Simulation summary

PBE predicts that Sn2Zn3Pt3 (Pm) has a distance from tin to the closest atom in its first coordination shell of 2.625 angstrom and a distance from tin to the furthest atom in its first coordination sphere of 3.054 angstrom. PBE gives Sn2Ni3Sb2 (C2/m) a distance from tin to the closest atom in its first coordination shell of 2.647 angstrom and a distance from tin to the furthest atom in its first coordination sphere of 2.973 angstrom. r2SCAN gives Sn3In2Ag2Au3 (Pm) a distance from tin to the closest atom in its first coordination shell of 2.804 angstrom and a distance from tin to the furthest atom in its first coordination sphere of 3.729 angstrom. PBEsol gives ordered Si0.5Sn0.5 (Cm) a distance from tin to the closest atom in its first coordination shell of 2.575 angstrom and a distance from tin to the furthest atom in its first coordination sphere of 2.803 angstrom.